Compound & Symmetry & Case & Method & Remark & Result \\
\hline
m-HfO$_{2}$ & - & In$_{\mathrm{Hf}}$-In$_{\mathrm{Hf}}$ associate, charge -1, spin 1/2, about C1 symmetry, nucleus: Hf with 7 O at 2.01 to 2.26 Å, 3.65 Å from the atom with the most spin & HSE06 & this charge is never the stable one & Voronoi spin population of the atom -0.001 electrons; d-orbital spin population in the atom's PAW sphere -0.001 electrons \\
4H-SiC & P6$_{3}$mc, #186 & Al$_{\mathrm{Si}}$-F$_{\mathrm{C}}$ associate, 4H polytype, charge +1, spin 1/2, on the hexagonal site of Si and the quasi-cubic site of C, about Cs symmetry, nucleus: Si with 4 C at 1.88 to 1.92 Å, 2.91 Å from the atom with the most spin, mean of 2 alike & PBEsol on HSE06 geometries & this charge is never the stable one & Voronoi spin population of the atom 0.011 electrons \\
zinc-blende GaP & F-43m & Tc on Ga's site, charge -1, spin 1/2, about C3v symmetry, nucleus: Ga with 4 P at 2.34 to 2.36 Å, 3.79 Å from the atom with the most spin, mean of 3 alike & HSE06 & - & Voronoi spin population of the atom 0.005 electrons; s-orbital spin population in the atom's PAW sphere -0.002 electrons; p-projected spin magnetization within the atom's PAW sphere -0.004 electrons; d-orbital spin population in the atom's PAW sphere 0.004 electrons \\
Si-I & - & Ge$_{\mathrm{Si}}$-Te$_{\mathrm{Si}}$ associate, charge +1, spin 1/2, about C3v symmetry, nucleus: Si with 4 Si at 2.35 to 2.36 Å, 8.17 Å from the atom with the most spin, mean of 6 alike & DD-PBE0 on HSE06 geometries & probably depends on the cell's size; sensitive to the k-mesh & Voronoi spin population of the atom 0.005 electrons \\